Simulation summary

Task: estimate the PET-MAD-S 1.6 (machine-learned potential) result for Ca2Ru2BC in P4mm.
Answer: VRH shear modulus G 33.04 GPa, aggregate Young's modulus Y (VRH) 77.04 GPa, energy of mixing ΔE_mix (reference states: CaRuB and CaRuC, both in space group P4/nmm) -13.16 meV per atom, Poisson's ratio (Voigt–Reuss–Hill average) 0.166, aggregate compressional wave velocity VP 4.382 km/s and polycrystalline transverse sound velocity 2.773 km/s

Q: What does HSE give for a Mn_Ni center in CoNi₂Sn₄ in R3̄m (sublattice concentration 1/8) (remark: doubtful)?
A: The energy of substitution is -1.94 eV.